Computed values

formula & theory & remark & result \\
\hline
Ga0.5Si0.5O1.5N0.17/Si & r2SCAN with hybrid band edges & a learned potential made the glass; this method failed its lab check & band offset CBM(insulator) − CBM(semiconductor) 0.881 eV; band offset VBM(semiconductor) − VBM(insulator) 4.36 eV \\
ferroelectric orthorhombic ZrO2(210) on hexagonal Co(10-10) & r2SCAN+rVV10 & this method missed its lab check & bulk static dielectric constant of the film material along the film normal 22.7; optical permittivity ε_opt of the film material (bulk crystal, along the film normal) 5.02 \\
InS(101)/B6As(01-12) heterostructure & r2SCAN+rVV10 with HSE06 band edges & - & band offset VBM(film) − VBM(substrate) 0.29 eV; band offset CBM(film) − CBM(substrate) -1.21 eV \\
single-layer PtTe2 on a Re(0001) electrode & r2SCAN+rVV10 with HSE06 band edges & this method failed a lab check: a barrier's change between two contacts, against spectra & E_c − E_F at the interface 0.891 eV; E_F − E_v at the interface -0.24 eV \\